Gd2SBr2 [R-3m] was studied in r2SCAN+rVV10, where its E$_f$ equals -2.13 eV atom⁻¹.
A (110)-oriented surface of W$_3$Fe$_3$N [Fd-3m] was studied in r2SCAN, where its surface formation energy equals 2.79 J/m2.
Within PBEsol, a (0001)-oriented surface of CaAcIn [P6$_3$/mmc] is found to have an E$_{vac}$ − E$_F$ of 2.74 eV.
Within r2SCAN, Cr3Si-type Zr$_3$Hg is found to have a density of 9.04 g cm⁻³, a formation energy ΔE$_{cp}$ relative to the most competing phases of -70 meV per atom, an E$_{coh}$ of 4.60 eV atom⁻¹ and a Fermi-level density of states of 0.73 per eV per atom.
An interstitial Ni atom in Hf$_4$AuC$_2$N [R-3m] was studied in r2SCAN, where its single-atom nickel binding energy in the host equals -0.75 eV, its V(host + one Ni atom) − V(host) equals 8.2 Å^3 and its Δμ$_{tot}$ of the cell upon incorporation of a single Ni atom equals 0.00 μ_B.
Within r2SCAN, Heusler Rh$_2$MnSn [Fm-3m] is found to have an E$_f$ of -0.60 eV atom⁻¹.
Within r2SCAN+rVV10, the (001) surface of KOs2O6 [P-1] is found to have a surface formation energy of 0.70 J/m2.
YNi$_5$Al$_7$ [Imm2] was studied in r2SCAN, where its mean E$_{vac}$ for a set of vacancies equals 1.59 eV.
WRh$_7$ [C2/m] was studied in r2SCAN, where its Wulff-shape surface energy Σγ_hkl A$_{hkl}$/ΣA_hkl equals 2.42 J/m2, its percentage of total facet area from the dominant form in the equilibrium morphology equals 33 %, its flatness of the crystal's equilibrium form equals 1.03, its elongation of the Wulff polyhedron equals 1.01, its particle sphericity from the Wulff construction equals 0.93 and its energy of formation for a particle 5 nanometres in size equals 0.164 eV atom⁻¹.
A (10-12)-oriented surface of Th$_5$Tc$_3$ [P6$_3$/mcm] was studied in r2SCAN+rVV10, where its E$_{vac}$ − E$_F$ equals 3.14 eV.
The (041) surface of Ta4Ga2C [Pbam] was studied in r2SCAN, where its surface formation energy equals 2.59 J/m2.
Within r2SCAN, IrAl$_3$ [P6$_3$/mmc] (face: (0 0 1)) is found to have a γ_(001) for the most stable termination of 1.39 J/m2 and a WF of the (001) termination with the lowest surface energy of 4.46 eV.
A (101)-oriented surface of Ta$_2$Ge [I4/mcm] was studied in r2SCAN, where its E$_{vac}$ − E$_F$ equals 4.06 eV.
Within HSE06, CaSnO3 [Pnma] is found to have a computed band gap of 4.19 eV. In experiments on it, the optical gap is 4.44 eV (perovskite).
A (001)-oriented surface of melilite-type Ca$_2$ZnGe$_2$O$_7$ was studied in r2SCAN, where its surface formation energy equals 0.99 J/m2.
Within r2SCAN+rVV10, the (010) surface of SbS [P21/c] is found to have an ionization potential of 5.45 eV.
Ti5NbC6 [C2/m] was studied in r2SCAN, where its magnetic moment equals 0.00 μ_B/atom.
Within r2SCAN+D4, Zr$_2$Se$_2$S [P2$_1$/m] is found to have a magnetic moment of 0.00 μ_B/atom.
Within the RPA on formation and cohesion (on r2SCAN's orbitals), La$_2$NiIr$_2$ [Cmce] is found to have a compound formation energy from RPA total energies of -0.53 eV atom⁻¹.
A neutral Cu vacancy in Ag2CuSbTe4 [I-42m] (Cu-rich) was studied in r2SCAN+rVV10, where its defect formation enthalpy ΔH$_f$ equals 0.42 eV.
Within r2SCAN, IrCuGa$_2$ [Fm-3m] is found to have a density of 12.01 g cm⁻³, a formation energy ΔE$_{cp}$ relative to the most competing phases of 166 meV per atom, an E$_{coh}$ of 4.39 eV atom⁻¹ and a Fermi-level density of states of 0.37 per eV per atom.
Within r2SCAN+U+rVV10, Mn$_3$In$_2$Cl$_8$ [R-3m] is found to have a Wulff-shape surface energy Σγ_hkl A$_{hkl}$/ΣA_hkl of 0.19 J/m2, a percentage of total facet area from the dominant form in the equilibrium morphology of 48 %, a flatness of the crystal's equilibrium form of 2.22, an elongation of the Wulff polyhedron of 1, a particle sphericity from the Wulff construction of 0.83 and an energy of formation for a particle 5 nanometres in size of -1.346 eV atom⁻¹.
Within r2SCAN, V$_2$O$_3$(SeO$_4$)$_2$ [C2/c] is found to have a mean atomic volume of 13.0 Å³ per atom.
MnCu$_8$ [I4/mmm] was studied in r2SCAN+rVV10, where its site magnetic moment (max.) equals 3.87 μ_B, its volume magnetization μ$_{0M}$ equals 0.00 T, its abs(P(E$_F$)) equals 0.00 % and its energy gain of the FM state over the most stable alternative spin configuration equals -42 meV per magnetic atom.
NaInSe$_2$ [R-3m] was studied in r2SCANh, where its computed band gap equals 2.03 eV.
Within r2SCAN+rVV10, an interstitial Cl atom in Pr$_3$Th$_5$As$_8$ [R-3m] (remark: sensitive to the k-mesh) is found to have a single-atom chlorine binding energy in the host of 0.04 eV.
LaMo2SbO9 [C2/c] was studied in HSE06, where its E$_f$ equals -2.24 eV atom⁻¹.
Within r2SCAN, LaB2C [R-3m] is found to have a bulk elastic modulus of 142 GPa.
A (100)-oriented surface of silicon monoselenide [P2$_1$/c] was studied in r2SCAN, where its ionization potential equals 4.87 eV.
Ba$_6$La$_2$Ga$_4$O$_{15}$ [Cc] was studied in r2SCAN, where its clamped-ion permittivity ε$_∞$ computed with the r2SCAN functional equals 3.95.
The (101) surface of LiSbO3 [Pnna] was studied in r2SCAN, where its surface formation energy equals 1.36 J/m2.
CaCu4Al8 [I4/mmm] was studied in r2SCAN+rVV10, where its elongation of the Wulff polyhedron equals 1.06, its flatness of the crystal's equilibrium form equals 1, its percentage of total facet area from the dominant form in the equilibrium morphology equals 31 %, its Wulff-shape surface energy Σγ_hkl A$_{hkl}$/ΣA_hkl equals 1.37 J/m2, its energy of formation for a particle 5 nanometres in size equals -0.123 eV atom⁻¹ and its particle sphericity from the Wulff construction equals 0.96.